Sc₄Mn₂Cu₃C₃ in No. 15
functional: r²SCAN
Sc 3d electron count per atom (filled states): 1.8
mean energy of the filled scandium 3d states measured from the Fermi level: -2.28 eV
Mn 3d electron count per atom (filled states): 5.6
mean energy of the filled manganese 3d states measured from the Fermi level: -2.72 eV
Cu 3d electron count per atom (filled states): 9.8
mean energy of the filled copper 3d states measured from the Fermi level: -3.02 eV

NdMn₃V₄O₁₂ in No. 148
functional: r2SCAN+U
Nd 5d electron count per atom (filled states): 1.2
DOS-weighted average of E − E_VBM over occupied Nd 5d states: -4.89 eV
Mn 3d electron count per atom (filled states): 5.0
DOS-weighted average of E − E_VBM over occupied Mn 3d states: -4.75 eV
V 3d electron count per atom (filled states): 3.1
DOS-weighted average of E − E_VBM over occupied V 3d states: -2.89 eV

Sr₄PaNp₃N₈ in No. 166
functional: r²SCAN
Pa 6d electron count per atom (filled states): 2.0
mean energy of the filled protactinium 6d states measured from the Fermi level: -3.47 eV
Pa 5f electron count per atom (filled states): 1.5
mean energy of the filled protactinium 5f states measured from the Fermi level: -2.36 eV
Np 6d electron count per atom (filled states): 1.7
mean energy of the filled neptunium 6d states measured from the Fermi level: -3.26 eV

La₂Ni₃IrSi₄ in No. 99
functional: r²SCAN
La 5d electron count per atom (filled states): 2.3
mean energy of the filled lanthanum 5d states measured from the Fermi level: -2.94 eV
La 4f electron count per atom (filled states): 0.2
mean energy of the filled lanthanum 4f states measured from the Fermi level: -2.03 eV
Ni 3d electron count per atom (filled states): 8.9
mean energy of the filled nickel 3d states measured from the Fermi level: -2.14 eV

TiCu₃Zn₉ in No. 12
functional: r²SCAN
Ti 3d electron count per atom (filled states): 3.2
mean energy of the filled titanium 3d states measured from the Fermi level: -1.18 eV
Cu 3d electron count per atom (filled states): 9.8
mean energy of the filled copper 3d states measured from the Fermi level: -3.51 eV
Zn 3d electron count per atom (filled states): 10
mean energy of the filled zinc 3d states measured from the Fermi level: -7.66 eV

FrMgAlF6 in Imma
functional: r²SCAN
Al 3p electron count per atom (filled states): 0.5
DOS-weighted average of E − E_VBM over occupied Al 3p states: -3.46 eV
F 2p electron count per atom (filled states): 5.8
DOS-weighted average of E − E_VBM over occupied F 2p states: -1.70 eV

ScHBr₂ in No. 194
functional: r2SCAN+rVV10
Sc 3d electron count per atom (filled states): 1.7
H 1s electron count per atom (filled states): 1.2
DOS-weighted average of E − E_VBM over occupied H 1s states: -3.17 eV
Br 4p electron count per atom (filled states): 5.3
DOS-weighted average of E − E_VBM over occupied Br 4p states: -2.62 eV

Ta₂Fe₃Si in No. 194
functional: r²SCAN
Ta 5d electron count per atom (filled states): 4.1
mean energy of the filled tantalum 5d states measured from the Fermi level: -2.65 eV
Fe 3d electron count per atom (filled states): 6.8
mean energy of the filled iron 3d states measured from the Fermi level: -2.79 eV
Si 3p electron count per atom (filled states): 3.2
mean energy of the filled silicon 3p states measured from the Fermi level: -4.45 eV